r²SCAN+rVV10 gives the (10-11) surface of Bi2AsTe [R-3m] a work function of 4.2 eV. r²SCAN gives the hexagonal Cd3Sc (21-30) surface [P6_3/mmc, hexagonal] a work function of 4.1 eV. r²SCAN+rVV10 predicts that monoclinic Ru3Sr2O10 [C2/m, monoclinic] has a calculated E_gap of 0.2 eV. r²SCAN, against HSE06's band edges gives an interstitial Cl atom (Cl_i) in cubic barium zirconate a donor transition level below the conduction band minimum of 2.89 eV, an acceptor level above the VBM of 1.80 eV and a trap depth of the deepest defect level, relative to the nearest band edge of 1.80 eV. r²SCAN+rVV10 gives trigonal Zr6N [P-31m, trigonal] a density of 6.49 g/cm³, an energy relative to competing phases of 21 meV atom⁻¹, an energy of cohesion of 6.40 eV per atom and an electronic density of states at the Fermi level N(E_F) of 0.84 per eV per atom. r²SCAN predicts that an interstitial H atom (H_i) in tetragonal Ga3Rh [P4_2/mnm, tetragonal] has a H binding energy (one added atom) of -0.14 eV, a volume change on inserting one H atom of 0.8 Å³ and a change in total magnetization of the cell upon insertion of one H atom of 0.00 μB. r²SCAN predicts that monoclinic Hf4AgCa23O32 [P2/m, monoclinic] has a density of 4.34 g/cm³, an energy relative to competing phases of 27 meV atom⁻¹ and an energy of cohesion of 6.02 eV per atom. r²SCAN+rVV10 gives orthorhombic TlTe2 [Cmcm, orthorhombic] a density of 7.01 g/cm³, an energy relative to competing phases of 74 meV atom⁻¹, an energy of cohesion of 2.57 eV per atom and an electronic density of states at the Fermi level N(E_F) of 0.30 per eV per atom. r²SCAN gives monoclinic Cu2Ba2S3 [C2/m, monoclinic] a compression modulus of 48 GPa. r²SCAN+rVV10 gives the (102) surface of BaCdAsH [P4/nmm] a semilocal EA of 2.83 eV and an ionization potential (semilocal DFT) of 3.84 eV. r²SCAN gives tetragonal SnGe2O6 [P4_2/mnm, tetragonal] a formation energy per atom of -1.8 eV per atom. r²SCAN gives monoclinic InCdAgPo3 [Cm, monoclinic] a formation energy per atom of -0.2 eV per atom. r²SCAN predicts that the monoclinic GaInAu2 (012) surface [P2_1/m, monoclinic] has a γ_surf of 0.7 J m⁻². r²SCAN predicts that cubic IrV6Si [Pm-3, cubic] has a net magnetic moment μ of 0.0 μB/atom. an optimally tuned hybrid (PBE-based) predicts that orthorhombic InZnAsTe [Pmm2, orthorhombic] has a SR exact-exchange weight from optimal tuning of 26.2 % and a position variance ⟨r²⟩ − ⟨r⟩² of the tuning Wannier function of 3.54 Å². r²SCAN predicts that orthorhombic CdAgSr2 [Amm2, orthorhombic] has a density of 4.87 g/cm³, an energy relative to competing phases of 17 meV atom⁻¹, an energy of cohesion of 2.18 eV per atom and an electronic density of states at the Fermi level N(E_F) of 0.69 per eV per atom.